Computed values

Q: What does r2SCAN give for an O dangling bond, one Ge back-bond, near the GeO2/Ge(110) interface (1.6 Å from interface 1 on the amorphous GeO2 side, E_F at the valence-band top of Ge, relative to molecular H2) (remark: one site in one model; the defect moves or rebonds away from this site; a nearby site is lower; a lower state of another sort isn't counted; not checked against measurements)?
A: The formation energy from the H-passivated site (charge +1) is 2.31 eV.